Simulation summary

When Ga2HfMg [P4/mmm, No. 123] is calculated with PBEsol, the density ρ is 8.24 g/cc and the total DOS at the Fermi energy is 0.33 per eV per atom.
When SiO(SeO3) [P21/c] is calculated with r2SCAN+rVV10, the density ρ is 3.37 g/cc, the decomposition energy (negative if stable) is 73 meV/atom and the energy of cohesion is 4.96 eV atom⁻¹.
We ran r2SCAN+rVV10 on MgGe2As2Se2 [R-3m, No. 166] and found that its density ρ is 4.74 g/cc, its decomposition energy (negative if stable) is 45 meV/atom and its energy of cohesion is 3.55 eV atom⁻¹.
When LiAuGe [P63/mmc] is calculated with PBEsol, the density ρ is 9.40 g/cc, the decomposition energy (negative if stable) is -14 meV/atom and the total DOS at the Fermi energy is 0.27 per eV per atom.
We ran r2SCAN on Mo2V3RbO14 [Cm, No. 8] and found that its density ρ is 3.48 g/cc, its decomposition energy (negative if stable) is 53 meV/atom and its energy of cohesion is 5.58 eV atom⁻¹.
When AgCu3P8 [P2_1, No. 4] is calculated with PBEsol, the density ρ is 4.66 g/cc and the decomposition energy (negative if stable) is 12 meV/atom.
When CuSbTe2 [P6_3mc, No. 186] is calculated with r2SCAN, the density ρ is 6.42 g/cc, the decomposition energy (negative if stable) is 34 meV/atom and the energy of cohesion is 2.82 eV atom⁻¹.
We ran r2SCAN+U on LiCrTe2O6 [P3, No. 143] and found that its density ρ is 4.95 g/cc and its decomposition energy (negative if stable) is 19 meV/atom.
When CuRbO [I4/mmm, No. 139] is calculated with r2SCAN+U, the density ρ is 4.20 g/cc and the decomposition energy (negative if stable) is -57 meV/atom.
When YSbO3 [R-3, No. 148] is calculated with vdW-DF-cx, the density ρ is 4.83 g/cc and the decomposition energy (negative if stable) is 154 meV/atom.
When Bi7Pt10O24 [P1] is calculated with PBEsol, the density ρ is 11.85 g/cc, the decomposition energy (negative if stable) is 46 meV/atom and the total DOS at the Fermi energy is 0.38 per eV per atom.
We ran r2SCAN+rVV10 on In4Tl [I4/m, No. 87] and found that its density ρ is 8.36 g/cc, its decomposition energy (negative if stable) is 22 meV/atom, its energy of cohesion is 2.57 eV atom⁻¹ and its total DOS at the Fermi energy is 0.42 per eV per atom.